r2SCAN+rVV10 predicts that amorphous 52.6HfO2–42.1SiO2–5.3Nb2O5 (mol%) (remark: a learned potential made the glass) has a mean Born charge (Hf) of 4.79 e, a mean Born charge (Nb) of 5.50 e, a mean Born charge (O) of -2.14 e and a mean Born charge (Si) of 3.58 e.